Simulation summary

## HfZrSn2S8 (C2/m)
r2SCAN+D3(BJ)-ATM+SOC results
calculated band gap: 0.69 eV

## Ca2LaNi (P4mm, tetragonal)
HSE06 results
density of states within about 0.2 eV of the Fermi energy: 0.714 states/eV per atom
average Fermi velocity: 3.440 10⁵ m/s